InGaAl2O6 (indium gallium aluminum oxide) [R3], -3.6% biaxial strain in (10-10), no Poisson relaxation by DFT-LDA => energy relative to the unstrained cell 42.16 meV/atom, mean in-plane stress, positive in tension -21.16 GPa
β-silicon nitride [P6$_{3}$/m], +1% uniaxial strain along [0001] by CHGNet 0.3.0+D3(BJ) (machine-learned potential) => energy relative to the unstrained cell 1.153 meV/atom, uniaxial stress, positive in tension 3.544 GPa
BaPbZr$_{2}$O$_{6}$ [Pmm2], -1.2% uniaxial strain along [100] by DFT (PBE) => energy relative to the unstrained cell 1.444 meV/atom, uniaxial stress, positive in tension -2.500 GPa
VFe2Al [Fm-3m], -4.5% uniaxial strain along [001], other dimensions held by DFT (PBEsol) => energy relative to the unstrained cell 35.13 meV/atom, uniaxial stress, positive in tension -23.57 GPa
TaNbV$_{2}$N$_{4}$ [Pm], +1.5% uniaxial strain along [100], other dimensions held by PET-OMat-S (machine-learned potential) => energy relative to the unstrained cell 4.136 meV/atom, uniaxial stress, positive in tension 8.877 GPa
In$_{3}$GaSe$_{2}$S$_{2}$ [R3m], +1.6% biaxial strain in the (0001) plane by MACE-MPA-0+D3(BJ) (machine-learned potential) => energy relative to the unstrained cell 4.305 meV/atom, mean in-plane stress, positive in tension 1.533 GPa
ordered W$_{0.25}$Mo$_{0.75}$S$_{2}$ [Pmm2], -1.5% biaxial strain in the (010) plane by MACE-MPA-0+D3(BJ) (machine-learned potential) => energy relative to the unstrained cell 9.472 meV/atom, mean in-plane stress, positive in tension -5.863 GPa
Ag$_{6}$ZnSi [Pmm2], +0.75% biaxial strain in the (001) plane by PET-OMat-S (machine-learned potential) => energy relative to the unstrained cell 0.612 meV/atom, mean in-plane stress, positive in tension 0.735 GPa
ordered Hf$_{0.75}$Ti$_{0.25}$N [Pmm2], -2.25% uniaxial strain along [001] by PET-OMat-S (machine-learned potential) => energy relative to the unstrained cell 7.595 meV/atom, uniaxial stress, positive in tension -9.464 GPa
WMoIrPt [Pmm2], -2% uniaxial strain along [001] by r2SCAN meta-GGA (remark: doubtful) => energy relative to the unstrained cell 9.672 meV/atom
ordered Ga$_{0.5}$Al$_{0.5}$Sb [R3m], -2.25% uniaxial strain along [0001] by DFT (PBEsol) => energy relative to the unstrained cell 4.312 meV/atom, uniaxial stress, positive in tension -2.070 GPa
Co$_{5}$Cu [P-3m1], -0.8% biaxial strain in the (0001) plane by MACE-MPA-0 (machine-learned potential) => energy relative to the unstrained cell 1.923 meV/atom, mean in-plane stress, positive in tension -3.562 GPa